Simulation summary

MgCd₂C₃N₆ (space group C2/m, No. 12), (010) facet, 15.5 Å film
functional: SevenNet-0 (machine-learned potential)
specific surface energy: 0.37 J/m²